Sr<sub>2</sub>AgZn (space group Fm-3m, cubic) was studied in MACE-MPA-0 (machine-learned potential) (remark: without LO-TO splitting), where its ω<sub>max</sub>(Γ) equals 106 cm-1.
CsRbO2Cl (space group Cm) was studied in r2SCAN meta-GGA, where its enthalpy of formation equals -1.34 eV/atom.